compound & space group & case & theory & remark & result \\
\hline
zircon-type ZrSiO$_{4}$ & - & interstitial Pt atom & G0W0 from r2SCAN + r2SCAN relaxation energies & a lower state may be missing; spin-orbit coupling matters here, and is left out; less sure for a partly filled d or f shell; an unsure finite-size correction; a charge may not be stable; the host's gap may be too narrow; not converged with the cell's size; not checked against measurements & transition level above valence band (+4/+3) 1.51 eV; transition level above valence band (+3/+2) 1.69 eV \\
cubic Sc2O3 & Ia-3 & interstitial Ar & r2SCAN with HSE06 band edges & the carriers may be the host's own; a lower state may be missing; the guest may have taken a host atom's site; the host's gap may be too narrow; the carriers probably lie mostly on the host's atoms & transition level above valence band (+2/0) 1.28 eV; transition level below conduction band (+2/0) 4.41 eV \\
indium aluminum phosphide (InAl$_{3}$P$_{4}$) & No. 215 & Al-site Be, ordered alloy & hybrid DFT (HSE06) & may be too deep; the host's gap may be too narrow; not checked against measurements & transition level above valence band (0/-1) 0.26 eV; transition level below conduction band (0/-1) 2.15 eV \\
MgZn3Se4 & P-43m & interstitial W, an ordered alloy & DD-RSH-CAM & a lower state may be missing; spin-orbit coupling matters here, and is left out; less sure for a partly filled d or f shell; this method missed its lab check & transition level above valence band (0/-1) 3.23 eV; transition level below conduction band (0/-1) 0.14 eV \\